Calculated properties

ordered Cd0.5Hg0.5Te (I-42d), Au_Cd, 1 in 8
functional: r2SCAN meta-GGA
length of lattice vector a: 6.558 Å
c-axis lattice parameter: 13.02 Å
avg. dopant–NN distance (4 neighbors): 2.731 Å
per-atom volume change ΔV/V_0: -1.167 %

Sc2V2Ge2N (I4/mmm)
functional: r2SCAN meta-GGA
length of lattice vector a: 3.906 Å
c-axis lattice parameter: 13.97 Å

ordered Ba0.5Ca0.5N2 (C2)
functional: r2SCAN meta-GGA
length of lattice vector a: 6.653 Å
unit-cell parameter b: 4.179 Å
c-axis lattice parameter: 6.923 Å
calculated density: 4.158 g/cc
nearest-neighbor distance averaged over all atoms: 1.646 Å
mean interatomic distance between calcium and its 10 nearest neighbouring atoms: 2.640 Å

orthorhombic barium orthosilicate (Pnma), Bi_Si, 1 in 4
functional: HSE06 hybrid DFT
length of lattice vector a: 7.511 Å
unit-cell parameter b: 6.054 Å
c-axis lattice parameter: 10.45 Å
avg. dopant–NN distance (4 neighbors): 2.075 Å
per-atom volume change ΔV/V_0: 5.835 %